Calculated properties

Formula & Space group & Case & Theory & Remark & Result \\
\hline
Si (silicon) & - & substitutional W dopant, charge -1, spin 1/2, about D2d symmetry, nucleus: Si with 4 Si at 2.35 to 2.36 Å, 5.95 Å from the atom with the most spin, mean of 4 alike & HSE06 & - & integrated spin magnetization in the atom's Voronoi volume 0.004 electrons; N$_p$↑ − N$_p$↓ in the atom's PAW sphere 0.001 electrons \\
amorphous indium zinc oxide with an atomic In:Zn ratio of 5:1 & - & O atom (bonded to 3 In; 3.85 Å from the defect) at interstitial H (charge +1; as a hydroxyl; nearest metals Zn at 2.5 Å, In at 2.6 Å, In at 2.7 Å, In at 2.9 Å and In at 3.1 Å) & HSE06 on r2SCAN geometries & such values missed their lab check; a learned potential made the glass & oxygen-17 quadrupolar coupling C_Q 2.51 MHz \\
a shorted capacitor of tetragonal (P4mm) BaTiO3 (001) between Pt(001) electrodes & - & 17 cation planes thick, ending in BaO, fcc Pt strained to fit the film, abrupt single-domain model, with Ca in place of all the outermost cations at its top interface, polarized away from the top interface, reached by spontaneous reversal from the opposite polarity, planes counted from the interface that the polarization points away from & r2SCAN+rVV10 & not checked against measurements & out-of-plane polar offset Δz(cation–anion) at cation plane 13 0.14 Å; out-of-plane polar offset Δz(cation–anion) at cation plane 14 0.15 Å; out-of-plane polar offset Δz(cation–anion) at cation plane 15 0.14 Å; out-of-plane polar offset Δz(cation–anion) at cation plane 16 0.14 Å; out-of-plane polar offset Δz(cation–anion) at cation plane 17 0.16 Å \\
SiHI$_2$ on MnP-type RhSi(011) (axes b < a < c), Si termination, precovered with 8.2 I per nm² & - & slab cell with a surface area of 1.58 nm² & r2SCAN+rVV10//rev-vdW-DF2 & the same calculation in rev-vdW-DF2 missed its lab check on clean surfaces; the layer rearranges into a higher form than its reference, and a lower one may exist & formation energy relative to HI(g), SiH$_4$(g) and H$_2$(g) -0.27 eV \\
product complex of the gas-phase ligand exchange NiH(tmeda)Cl + SiH4 → NiH2(tmeda) + SiH3Cl & - & triplet; tmeda: tetramethylethylenediamine & ωB97X-D3(BJ) (ωB97X-V for some structures) & a ground state's spin is unsure & S − S(separated reactants) at 298 K and 1 bar -149.4 J/(mol K) \\
bare (10$\bar{1}$0) facet of GaN & - & band of the antisymmetric C-H stretch of CH3 bonded to N (the 2nd highest in wavenumber of 3 such; 12 modes per cell) at the reacting site after the step Hf(NMe2)4 → Hf(NMe2)3* + NMe2*, 1.0 nm² per periodic cell & rev-vdW-DF2 & not checked against measurements; the product may have lower forms & infrared intensity per cell for polarization perpendicular to the surface 75 km/mol \\
Ir(acac)3(ads) → Ir(acac)2(ads) + acac(ads) on acac-precovered Ir(211) (1.1 acac/nm²) & - & 1.82 nm² cell, acac: acetylacetonate & optB88-vdW//rev-vdW-DF2 & the same calculation in rev-vdW-DF2 missed its lab check on clean surfaces' barriers; DFT didn't follow the whole path; the clean surface's value is doubtful; it binds differently on the clean surface & coverage-induced shift of the transition-state energy from its clean-surface value, both relative to the gas phase 0.37 eV \\
gaseous IrF2 & - & name: iridium difluoride & r2SCAN-D4//ωB97X-D3(BJ) & not checked against measurements; this method's vertical and adiabatic electronic energies are in an impossible order, so at least one is poor & adiabatic electron affinity EA_ad 2.80 eV \\
reaction AlH2(hfac)* → AlH2* + hfac* on Al/Cu-terminated η2-CuAl(001) (axes b < c < a) & - & hfac: hexafluoroacetylacetonate & optB88-vdW//rev-vdW-DF2 & this method puts whole depositions too far uphill & energy of reaction with all species adsorbed separately 0.78 eV \\
monoclinic hafnia & P2$_1$/c & Cu interstitial neighboring an In-on-Hf substitution, charge +1, spin 1/2, about C1 symmetry, nucleus: O with 1 Cu at 1.91 Å and 3 Hf at 2.13 to 2.20 Å, 1.91 Å from the atom with the most spin & r2SCAN on HSE06 geometries & in a test radical the isotropic part was over 25% off the all-electron value & a$_{iso}$(¹⁷O) -35.6 MHz; ¹⁷O anisotropic HFCC A$_{aniso}$ (A∥ = A$_{iso}$ + 2A_aniso) -17.8 MHz \\
Zr(NEtMe)4 adsorbed on bare Al(111) & - & adsorbed as the whole molecule, 0.69 per square nanometre & r2SCAN+rVV10 & - & change in work function on adsorption (ΔΦ) -1.23 eV \\
AbC BcA-stacked PtSSe/HfS$_2$ heterobilayer with PtSSe on top, ordered S-Pt-Se from the bottom & - & registry given bottom first, anions in caps, strained to a shared lattice constant a & HSE06 on r2SCAN+rVV10 geometries & not checked against measurements & calculated band gap E$_g$ 1.8 eV \\
an adlayer of AlCl on Al-terminated NiAl(100) & - & 1.0 nm² cell & rev-vdW-DF2 & not checked against measurements; at best metastable in rev-vdW-DF2; a forced packing, past saturation & coverage-averaged adsorption energy at 12.1/nm², per adsorbate, negative when stable -1.52 eV \\
elementary step SiH$_2$(CH$_3$)$_2$* + * → SiH$_2$CH$_3$* + CH$_3$* on Pt(111) & - & - & harmonic transition-state theory on r2SCAN+rVV10//rev-vdW-DF2 & the same calculation in rev-vdW-DF2 missed its lab check on barriers; the path may rise further; it probably has a faster way to split; only an estimate, as no saddle converged; a reactant or product has no intact minimum; further bonds break past the saddle & log₁₀(k_−1/s⁻¹), reverse step, per site with θ = 1 for each reacting adsorbate, T = 300 °C 0.7 \\
V at the Cu(111)/TiN(111) coincidence interface with N-terminated TiN & - & substituting on the most compressed Cu site, one solute atom per 0.66 nm², matched at 4:3 surface cells, rotated by 30°, TiN strained by -2.4% and -2.4% & r²SCAN & not checked against measurements; an idealized interface, with no sites tried inside the TiN; the two sides sheared, so it depends on the coverage & segregation energy from substitutional solution in bulk copper (negative when the solute is bound) -0.14 eV \\
reactant complex of the gas-phase ligand exchange Sn(N(CH3)2)4 + Zn(C2H5)2 → Sn(N(CH3)2)3(C2H5) + Zn(N(CH3)2)(C2H5) & - & multiplicity: singlet & ωB97X-D3(BJ) & - & S − S(separated reactants) at 298 K and 1 bar -189.7 J/(mol K); additional inter-reactant N–Zn bond distance 2.39 Å; bond order (Mayer) of the additional N···Zn bonding interaction between the reactants 0.14; Hirshfeld group charge Q of the atoms originating from the first reactant 0.26 e \\